Simulation summary

Sn3Ge13 in Cm, no. 8, V_Ge[0] (site 6 of 13), supercell size: 48 atoms, chemical potential limit: Ge-rich
functional: DFT (PBEsol)
formation energy: 1.73 eV

Ba2PrSbO6 in R-3, no. 148, V_Pr[0], pure-element reservoirs, 40-atom supercell
functional: SevenNet-l3i5 (machine-learned potential)
formation energy: 11.18 eV

Ba2SrNBi in P4/mmm, no. 123, Li_i[0], pure-element reservoirs, 30-atom supercell
functional: HSE06 hybrid DFT
remark: doubtful: it includes the strain energy of another functional's geometry
formation energy: 1.02 eV

ZrSHCl in R3m, no. 160, V_S[0], pure-element reservoirs, 28-atom supercell
functional: r2SCAN+D3(BJ)
formation energy: 3.65 eV

MgSc4C2S in P-6m2, neutral S-on-C antisite, 32-atom cell, from the pure elements
functional: HSE06 hybrid DFT
remark: doubtful: it includes the strain energy of another functional's geometry
formation energy: -2.15 eV

MgSc2Sn2 in P4/mbm, no. 127, V_Mg[0], pure-element reservoirs, 30-atom supercell
functional: DFT (PBEsol)
formation energy: 1.38 eV

In2GaAsSb2 in I-4m2, neutral Sb vacancy, 30-atom cell, from the pure elements
functional: DFT-LDA
remark: doubtful: it includes the strain energy of another functional's geometry
formation energy: 2.48 eV

Li2TlBiCl6 in R-3, no. 148, Tl_i[0], pure-element reservoirs, 30-atom supercell
functional: HSE06 hybrid DFT
formation energy: 0.81 eV

Sc3ZnGa2 in P4/mmm, no. 123, Ga_Zn[0], pure-element reservoirs, 24-atom supercell
functional: rVV10
remark: doubtful: it includes the strain energy of another functional's geometry
formation energy: -0.36 eV

In7GaSe7S in Pm, no. 6, V_In[0] (site 2 of 7), pure-element reservoirs, 32-atom supercell
functional: PBEsol+D3(BJ)
remark: doubtful: it includes the strain energy of another functional's geometry
formation energy: 2.67 eV

Y2TaPt9 in P4/mmm, no. 123, Ta_Pt[0] (site 4 of 4), pure-element reservoirs, 24-atom supercell
functional: DFT (PBEsol)
formation energy: 1.48 eV

CaInVF6 in P312, neutral Ca interstitial, 27-atom cell, from the pure elements
functional: HSE06 hybrid DFT
remark: doubtful: it includes the strain energy of another functional's geometry
formation energy: -2.89 eV

RuAl6Si2 in P31m, no. 157, V_Si[0], pure-element reservoirs, 27-atom supercell
functional: r2SCAN meta-GGA
formation energy: 1.41 eV

Ca3Pd2Ag7 in C2/m, no. 12, H_i[0], pure-element reservoirs, 36-atom supercell
functional: DFT (PBEsol)
formation energy: -0.21 eV

Cd2SSe in Pmm2, no. 25, V_Cd[0] (next to 4 Se), pure-element reservoirs, 24-atom supercell
functional: DFT (PBEsol)
formation energy: 3.31 eV

NbWMo6 in P4/mmm, no. 123, Mo_Nb[0], pure-element reservoirs, 32-atom supercell
functional: DFT (PBEsol)
formation energy: 0.40 eV